First-principles data

[r²SCAN] Y3Co13B2 (space group P6/mmm, hexagonal): density = 7.60 g/cm³, energy above competing phases = 52 meV/atom, cohesive energy = 4.95 eV/atom, states at Fermi level = 0.91 per eV per atom
[r2SCAN+rVV10] Ta18As5Se4 (space group P4/nmm): net magnetic moment = 0.0 μB/atom
[r²SCAN] Sc4SiN3 (space group P6_3/mmc, hexagonal): net magnetic moment = 0.0 μB/atom
[revTPSS] NiAu8 (space group I4/mmm, tetragonal): density = 18.52 g/cm³, states at Fermi level = 0.35 per eV per atom
[r²SCAN] LiBeAl3Si33C36 (space group Cm, monoclinic): Young's modulus = 450 GPa
[r²SCAN] MgZrN2 (space group R-3m, rhombohedral): net magnetic moment = 0.0 μB/atom
[PBEsol] Mo2Si (space group P4/nmm, tetragonal): shear modulus = 141 GPa, Young's modulus = 357 GPa
[r2SCAN0] RbAg7Bi8F32 (space group P4/mmm, tetragonal): volume = 15 Å³/atom
[r²SCAN] Ag2AuAl (space group F-43m): bulk modulus = 124 GPa
[r²SCAN] Y3Al (space group Pm-3m, cubic): volume = 28 Å³/atom
[HSE06] Sr9B8O7N12 (space group Pm): theoretical least direct gap = 1.68 eV
[PBEsol, at the ground state's structure] YMgPO2N2 (space group Pnma): estimated depth of Ce³⁺'s 5d level below the conduction band = 0.22 eV
[HSE06] TiSn2O6 (space group Pbcn, orthorhombic): formation energy = -2.2 eV/atom
[r²SCAN] Ti2TaO2N (space group P3121), (10-11) surface: work function = 3.7 eV
[HSE06, on the structure from r2SCAN+U, of the electrons alone, at long wavelengths] NiHf(BO3)2 (space group R-3, rhombohedral): refractive index = 1.881, birefringence = 0.090
[G0W0 from r2SCAN] LiZr2N3 (space group P3_112, trigonal), start: r²SCAN: least direct gap by G0W0 from r2SCAN = 1.83 eV, excess of the least direct gap over the band gap by G0W0 from r2SCAN = 0.25 eV